First-principles data

Within rev-vdW-DF2, Mo(N(CH3)2)4 adsorbed on Mo/Si-terminated tetragonal MoSi2(110) is found to have a nearest surface Si distance from adsorbate Mo of 2.54 Å, a shortest Mo(adsorbate)–Mo(surface) bond length of 3.09 Å, a nearest surface Mo distance from adsorbate N of 2.23 Å, a nearest surface Mo distance from adsorbate H of 2.05 Å, a longest intra-adsorbate Mo-N bond length of 2.29 Å and a longest intra-adsorbate C-N bond length of 1.47 Å.